Simulation summary

| Crystal | Symmetry | Theory | Formation energy [eV/atom] |
|---|---|---|---|
| V2Os | P-3m1 | PBEsol | -0.31 |
| Ag2IrBr6 | R-3 | BEEF-vdW | -0.47 |